α-cristobalite SiO2(101) with 4.9 single silanols per nm², C atom (in C7H12NZr; bonded to H, 2 C and Zr; one of 5 alike) of the adsorbed product of the step O-Zr(C5H5)(NMe2)2* → O-ZrH(C5H5)(NMe2)* + MeN=CH2 (earlier: ZrCp(NMe2)3 binds at O-H and loses NMe2 as HNMe2), coverage 0.61 per nm² by PBEsol ΔSCF on r2SCAN+rVV10 geometries (remark: its lab check passed, but had no case like this; the product may have lower forms) → C 1s binding energy (referenced to the vacuum level of the adsorbate-free surface, calibrated to one measured line) 290.42 eV